Calculated properties

ZrCo2Si2 (I4/mmm) | RPBE | lattice constant a: 3.767 Å | lattice constant c: 9.7318 Å
bare monoclinic HfO2(-111), ordered monolayer of the alcohol C10H5F17O (R-OH → RO* + H*, R = 1H,1H,2H,2H-perfluorodecyl, H* on a surface anion) | rev-vdW-DF2 (remark: this kind of calculation missed its lab check; at one density or more, protons moved, so the layer isn't quite the equation's product) | packing density with the lowest energy per molecule (out of 2.29 and 3.44): 2.29 molecules/nm²
N2 substituting for Te in freestanding monolayer 2H-MoTe2 | HSE (remark: such sites, shapes and spins missed their lab check) | net spin moment (charge +2): 0.0 μB | net spin moment (charge +1): 1 μB
fcc Ir symmetric tilt Σ5 (210)/[001] GB with W solute, substituting on the most open Ir site, one solute atom per 0.83 nm² | r²SCAN (remark: this method missed its lab check) | segregation energy from a substitutional site in bulk Ir (negative if bound): 0.36 eV
the aqueous cleavage of the Ga-N bond of GaCl2(H2O)-NH2 (a cluster model of GaN) by OH⁻, 3 further explicit waters, etchant at 1 mol/L, hydrolysis | ωB97M-V/SMD//B3LYP-D4 (remark: this method missed its lab check; the metal has fewer neighbors than in many solids, so may react far more easily than its film; the metal may hold too few waters; ωB97M-V's barriers on metals are below measured ones) | gas-phase electronic part of the Gibbs energy barrier at 25 °C: 23.4 kJ/mol | continuum solvation part of the Gibbs energy barrier at 25 °C: 6.6 kJ/mol | zero-point part of the Gibbs energy barrier at 25 °C: -5.1 kJ/mol | thermal enthalpy part of the Gibbs energy barrier at 25 °C: -0.6 kJ/mol | entropic (-TΔS) part of the Gibbs energy barrier at 25 °C: 1.6 kJ/mol
free pair of neutral technetium and bismuth atoms, lowest electronic state found, relative to the separate atoms | scalar-relativistic Hartree-Fock (remark: not checked against measurements; lacks spin-orbit coupling, which matters here) | interaction energy (1.2 Å apart): 140.6 eV | interaction energy (1.3 Å apart): 96.23 eV | interaction energy (1.4 Å apart): 66.53 eV | interaction energy (1.5 Å apart): 45.56 eV | interaction energy (1.6 Å apart): 30.91 eV | interaction energy (1.8 Å apart): 14.45 eV
Ru(CH3CH)Cp(CO)2 adsorbed on Ru(0001) | rev-vdW-DF2 (remark: some starts fell apart, so it may be short-lived) | shortest bond from adsorbate Ru to surface Ru: 2.73 Å | shortest bond from adsorbate C to surface Ru: 2.05 Å | shortest bond from adsorbate H to surface Ru: 1.88 Å | shortest bond from adsorbate O to surface Ru: 2.13 Å | longest Ru-C bond length within the adsorbate: 2.29 Å | longest C-C bond length within the adsorbate: 1.52 Å
polar orthorhombic (Pca21) ZrO2 with Gd on 12.5% of the cation sites and Nb on 12.5% of the cation sites, stress-free, one quasi-random Zr24Gd4Nb4O64 cell, single domain, axis 1 the long one and 3 along the polarization as counted from fluorite | r²SCAN (remark: not checked against measurements; uncertain, as one strain is very soft) | piezoelectric constant d33: -5.0 pm/V | piezoelectric constant d31: -13.8 pm/V | piezoelectric constant d32: -4.0 pm/V | piezoelectric constant d15: -7.4 pm/V | piezoelectric constant d24: 11.7 pm/V
indium(III) arsenide, La replacing In | r2SCAN+rVV10 (remark: this charge state isn't settled) | distance from the La atom to its nearest neighbour, As (charge 0): 2.84 Å | displacement of the La atom from the lattice site (charge 0): 0.39 Å
otherwise hydrogen-terminated Si(001) 2x1 surface, reaction GeH2* → Ge* + H2(g) (elimination from an adsorbed fragment; the group's H leaves with one of its own H atoms) bridging neighbouring atoms of two dimers in one row (Si and Si), 2.36 nm² cell | transition-state theory on rev-vdW-DF2//r2SCAN+rVV10 (remark: not checked against measurements) | log10 of the rate constant of crossing the barrier in s⁻¹ (400 °C): 3.1 | log10 of the rate constant of crossing the barrier in s⁻¹ (600 °C): 5.6 | log10 of the rate constant of crossing the barrier in s⁻¹ (800 °C): 7.2 | log10 of the rate constant of crossing the barrier in s⁻¹ (1000 °C): 8.2
gaseous SiHBr2I, name: dibromoiodosilane | PBE0-D3(BJ)//ωB97X-D3(BJ) (remark: not checked against measurements) | adiabatic electron affinity: 1.28 eV | anion vertical detachment energy: 2.73 eV
organosilicate glass (SiCOH) with 25% of its bridges as Si-CH2-Si (Si32C16O48H32 model), reaction Si-C + H2O → Si-OH + H-C of one molecule with one Si-C bond, at one 1.86 Å bond picked as typical, with the attacked Si bonded to 3 O and 1 C, and the leaving C to 2 H and 2 Si at angles of 106°, 109° and 117° to the bond, in the product | r2SCAN+rVV10 (remark: the glass is a bond-switching model) | distance from the attacked Si to the leaving C: 3.26 Å | distance from the attacked Si to the molecule's O: 1.63 Å | distance from the molecule's O to the transferred H: 2.36 Å | distance from the leaving C to the transferred H: 1.09 Å
aqueous cleavage of the Si-C bond of Si(OH)3-C2H5 (a cluster model of a low-k film, as made or after a plasma) by OH⁻, 3 further explicit waters, etchant at 1 mol/L, associative path | LC-ωPBE-D3(BJ)/SMD//B3LYP-D4 (remark: this method missed its lab check) | Gibbs energy of the reactant complex relative to the separated reactants (25 °C): 3.5 kJ/mol | Gibbs energy of the first transition state relative to the separated reactants (Si-O forms, 25 °C): 58.0 kJ/mol | Gibbs energy of the intermediate relative to the separated reactants (adduct, 25 °C): 46.4 kJ/mol | Gibbs energy of the second transition state relative to the separated reactants (Si-C breaks and H transfer, 25 °C): 148.3 kJ/mol | Gibbs energy of the product complex relative to the separated reactants (25 °C): -93.9 kJ/mol
N penetration into stepped Mo(321), 1.8 N atoms/nm², from its most stable site up to 2.15 Å deep to that 2.15 to 4.3 Å deep | r2SCAN+rVV10 on rescaled rev-vdW-DF2 geometries | overall barrier (without zero-point energy): 1.40 eV
aluminum (Fm-3m), substitutional Os dopant | LAK + defect scattering theory | residual resistivity in the dilute limit: 6.69 μΩ cm per at.%
gas-phase EI fragmentation pathway WO2H2 + e⁻ → WO2H + H⁺ + 2e⁻ | r2SCAN-D4//ωB97X-D3(BJ) (remark: not checked against measurements) | thermochemical threshold energy at 0 K: 17.00 eV
MoOCl2/β-Mo2N(001) (mixed Mo/N termination) | optB88-vdW//rev-vdW-DF2 (remark: the same calculation in rev-vdW-DF2 missed its lab check; some starts fell apart, so it may be short-lived) | adsorption energy (negative if bound): -5.00 eV | formation energy (against Mo(s), HCl(g), H2O(g) and H2(g)): -4.22 eV
rhenium (P6_3/mmc), shear displacement of 1/3[1-100] across the (0001) slip plane, under 2% compressive biaxial strain in the plane | PBEsol on r2SCAN geometries (remark: not checked against measurements) | unstable stacking fault energy (relaxed only along the normal): 792 mJ/m² | fault energy after the whole slip (relaxed only along the normal): 223 mJ/m²
surface reaction SiCl2F* → SiClF* + Cl* on the Si-terminated IrSi(011) surface (axes b < a < c) | rev-vdW-DF2 (remark: this method missed its lab check) | activation barrier from the adsorbed reactant: 0.01 eV
gaseous MoO(OSiF(OSiH3)2)Cl3 | ωB97X-D3(BJ) | dipole moment: 2.48 D
interstitial Cl in amorphous In-Ga-Zn oxide (In:Ga:Zn = 1:4:1), at a site where it rests at charge -1 as a chloride ion, with Cl bonded to Ga at 2.40 Å, In at 2.63 Å, In at 2.91 Å, Fermi level at the conduction band minimum, against ½Cl2 | DD-PBE0 (remark: a learned potential made the glass; not checked against measurements; one site in one model) | formation energy (charge -1): -1.39 eV
amorphous In-Ga-Zn-O (In:Ga:Zn = 2:2:1), In atom (bonded to 5 O at 2.05 to 2.25 Å), defect-free, quenched sample 6 | r2SCAN with semicore states (remark: such values missed their lab check, which had only other elements; a learned potential made the glass) | quadrupole coupling C_Q of ¹¹⁵In: 453 MHz
aqueous Ge(OH)2F-OGe(OH)3 + HF2⁻ reaction (Ge–O cleavage, GeO2 cluster model), 3 further explicit waters, etchant at 1 mol/L, associative path | ωB97M-V/C-PCM//B3LYP-D4 (remark: this method missed its lab check) | Gibbs energy of the fourth transition state relative to the separated reactants (Ge-O breaks, 25 °C): -19.5 kJ/mol | Gibbs energy of the product complex relative to the separated reactants (25 °C): -36.9 kJ/mol
ceria (cerium(IV) oxide) (Fm-3m), Cl interstitial defect, with the pure elements as reservoirs | rev-vdW-DF2 with HSE06 band edges (remark: a lower state may be missing; not checked against measurements) | formation energy with Fermi level in mid gap: 3.21 eV | most stable charge with Fermi level in mid gap: -1 e
a-InGaZnO4, O atom (neighbours Zn at 1.90 Å (which has 4 O), Zn at 1.93 Å (5 O), In at 2.05 Å (5 O)), defect-free, quenched sample 3, 1 eV broadening, energy scale calibrated to ZnO's measured peak | r2SCAN with half a core hole (remark: not checked against measurements; a learned potential made the glass) | peak cross-section of the O K-edge absorption (1st of 4 peaks): 0.96 Mb | peak cross-section of the O K-edge absorption (2nd of 4 peaks): 0.96 Mb | peak cross-section of the O K-edge absorption (3rd of 4 peaks): 0.61 Mb | peak cross-section of the O K-edge absorption (4th of 4 peaks): 0.55 Mb
an isolated pair of neutral Cu and Ta atoms, lowest electronic state found, positive if the Ta end is positive | scalar-relativistic r2SCAN | dipole moment (0.8 Å apart): 3.60 D | dipole moment (0.9 Å apart): 3.76 D | dipole moment (1 Å apart): 3.84 D | dipole moment (1.1 Å apart): 3.78 D | dipole moment (1.2 Å apart): 3.59 D | dipole moment (1.3 Å apart): 3.38 D
bare W(110) surface, reaction HfCp(NMe2)3 → C11H22HfN3* + H* (by C-H scission; HfCp(NMe2)3 = (cyclopentadienyl)tris(dimethylamido)hafnium) at a full inhibitor layer of 2,2,6,6-tetramethyl-3,5-heptanedione (enol) (bound by Hthd → C11H19O2* + ½ H2; 1.3 per nm²), less one molecule per cell,, 1.48 nm² cell, gas at 10 Pa | transition-state theory on r2SCAN+rVV10 (remark: not checked against measurements; with estimated vibrations) | Arrhenius activation energy of the reaction from the adsorbed state (250 °C): 0.46 eV | log10 of the prefactor of the reaction from the adsorbed state in s⁻¹ (250 °C): 13.1 | log10 of the rate constant of the reaction from the adsorbed state in s⁻¹ (250 °C): 8.7 | log10 of the reverse rate constant in s⁻¹ (250 °C): -0.2 | log10 of the reaction probability per collision (250 °C): 0.0
ClF3/β-Si3N4(0001) with 6.0 NH2 and 6.0 NH per nm², coverage 0.67 per nm², intact | r2SCAN+rVV10 (remark: at best metastable, as a reacted form is lower in r2SCAN+rVV10) | shortest bond from adsorbate Cl to surface N: 2.04 Å | shortest hydrogen bond (N-H···F, from the surface's H to the acceptor): 2.12 Å | largest change in Cl-F bond length on adsorption: 0.227 Å
otherwise H-covered Ge(001)-2×1, reaction SiH2* → Si* + H2(g) (elimination from an adsorbed fragment; the group's H leaves with one of its own H atoms) bridging neighbouring atoms of two dimers in one row (Ge and Ge), 2.56 nm² cell | rev-vdW-DF2//r2SCAN+rVV10 (remark: not checked against measurements) | reaction energy (to the separated products): 1.04 eV | reaction energy (to the adsorbed products, before desorption): 1.02 eV | desorption energy of the gaseous product: 0.02 eV
gallium(III) phosphide, N replacing P, neutral, 1e20 defects/cm³ | HSE06 (partly with r2SCAN force constants) + T-matrix and Boltzmann transport (remark: the same calculation in r2SCAN missed its lab check) | reduction of the lattice thermal conductivity at 300 K: 26 % | added thermal resistivity at 300 K: 3.0 m K/kW
amorphous SiO2 with 4.1 OH per nm², reaction [CH3O3S]* + MoCl5 → Cl* + [CH3O3S]MoCl4 at a full inhibitor layer of methanesulfonic acid (bound by MeSO3H + OH* → CH3SO3* + H2O; 3.4 per nm²), 1.45 nm² cell | HSE06-D3(BJ)//r2SCAN+rVV10 (remark: not checked against measurements; one patch of a glass that a learned potential made; the slab has a lower form) | reaction energy (from the separated reactants to the adsorbed products): -0.49 eV | reaction energy (from the separated reactants to the separated products): 0.44 eV
monoclinic (P21/c) Hf0.5Zr0.5O2 with B on 6.25% of the cation sites and compensating vacancies on 1.56% of the O sites, stress-free, one quasi-random Hf15Zr15B2O63 cell | r2SCAN+rVV10 | effective coordination number of B: 3.0 | mean bond length of B: 1.385 Å | effective coordination number of Hf: 6.6 | mean bond length of Hf: 2.121 Å | effective coordination number of Zr: 6.6 | mean bond length of Zr: 2.134 Å